First-principles data

Formula; Space group; Case; Theory; Remark; Electron affinity [eV]; experiment
vanadium(II) selenide(101̄0) surface; P6₃/mmc; terminated by Se over 2 V, from the bulk band edges; r2SCAN; -; 3.91; -
K4Ge(P2S6)2; C2/c; (110) surface, ending in S over K and 2 S, from the bulk band edges; r2SCAN+rVV10; -; 3.12; -
Ag2S; Cmcm; (010) surface, ending in S over Ag, from the bulk band edges; HSE06; -; 4.46; Ag2S (P21/c): electron affinity 3.66 eV
GaMgMoO₄(001) surface; Imma; terminated by Mg₂O₄ over Ga, from the bulk band edges; r2SCAN+U; -; 2.99; -
Bi4GeS7; P-3m1; (0001) surface, ending in S over Bi, S and Bi, from the bulk band edges; HSE06; -; 5.15; -
Cu₂Ga₂SeTe₃(110) surface; C2; terminated by Cu over Te, from the bulk band edges; HSE06; -; 3.92; -
AgCuCdSiSe4; I-4; (001) surface, ending in Cu (out of AgCu) over 2 Se, from the bulk band edges; r2SCAN; -; 4.38; -
GaInSe₄Zn(110) surface; I4̄; terminated by a half layer of InSe₂ over Se, from the bulk band edges; HSE06; -; 4.42; -
lead polonide(111) surface; Fm3̄m; terminated by a half layer of Pb over Po, from the bulk band edges; HSE06; -; 3.64; -
C₂₆H₂₈CdN₄O₈(010) surface; P1̄; terminated by H over a half layer of H, CH, C₂ON, CH (out of CH₂), H (out of CH₂), C, C, C, C, H, a half layer of H, CN and H, from the bulk band edges; r2SCAN+rVV10; -; 1.68; -
Ba₃Cl₂Er₂O₅(001) surface; I4/mmm; terminated by Cl over Ba, from the bulk band edges; HSE06; 4f levels left out; 1.26; -
TmTaO4; P2/c; (010) surface, ending in 2 O over Tm, from the bulk band edges; r2SCAN; 4f levels left out; 3.46; -
CuInSeS; Cc; (11-1) surface, ending in Cu over Se, from the bulk band edges; HSE06; -; 4.77; -
AlCu₂GaTe₄(101) surface; I4̄; terminated by Cu over Te, Cu, Te and Ga, from the bulk band edges; HSE06; -; 3.61; -
Ba₂H₆Ru(110) surface; Fm3̄m; terminated by 2 H over Ba₂RuH₂, from the bulk band edges; r2SCAN; -; 1.65; -
BaO₄Sn₃(112̄0) surface; P6̄2c; terminated by BaO over Sn, from the bulk band edges; HSE06; -; 1.69; -
Cs₂F₆FeK(100) surface; Fm3̄m; terminated by a half layer of Cs over F, from the bulk band edges; HSE06; -; 1.41; -
CuIn₃P₂S₂(001) surface; P4̄m2; terminated by a half layer of Cu over S, from the bulk band edges; HSE06; -; 4.73; -
GeO₈Y₄(010) surface; Pnma; terminated by a half layer of O over a half layer of Y, a half layer of Y, a half layer of O and O, from the bulk band edges; r2SCAN; -; 0.97; -
MgSnAsP; Cc; (110) surface, ending in half a plane of As over Mg, As and Sn, from the bulk band edges; HSE06; -; 3.18; -
BaFO₄Ru(001) surface; P1̄; terminated by O over F, from the bulk band edges; r2SCAN; -; 5.45; -
low-temperature Ge₃Ru₂(100) surface; -; terminated by a half layer of Ge over Ge and 2 Ru, from the bulk band edges; HSE06; -; 3.72; -
I₁₀IrY₆(011) surface; P1̄; terminated by I over I (out of YI), I, Y (out of YI), Y and Y, from the bulk band edges; r2SCAN+rVV10; -; 3.89; -
ordered Ga₀.₂Al₀.₈P(010) surface; Imm2; terminated by AlP over AlP, AlP and AlP, from the bulk band edges; r2SCAN; -; 3.91; -
BaAg2SiSe4; I-42m; (001) surface, ending in half a plane of Ag over 2 Se, from the bulk band edges; r2SCAN+rVV10; -; 4.04; -
AgAlSTe(010) surface; Cc; terminated by Ag over Te, from the bulk band edges; r2SCAN+rVV10; -; 3.75; -
silver bismuth tungstate(112) surface; I4̄; terminated by O over O, from the bulk band edges; r2SCAN; -; 4.24; -
CCuO₅Sr₂(101) surface; I4/m; terminated by O over 2 Sr, O and O₃C, from the bulk band edges; HSE06; -; 1.81; -
AgGaSTe(011) surface; I2₁2₁2₁; terminated by S over Ga, from the bulk band edges; r2SCAN+rVV10; -; 4.61; -
α-AgGaO2; R-3m; (11-20) surface, ending in AgGaO2 over AgGaO2, from the bulk band edges; HSE06; -; 3.96; -
O₁₄PtSi₂Sr₈(001) surface; C2; terminated by SrO over O, from the bulk band edges; r2SCAN; -; 0.87; -
GaO₆Sr₂W(011) surface; P2₁/c; terminated by a half layer of Ga over SrO₂, from the bulk band edges; HSE06; -; 2.33; -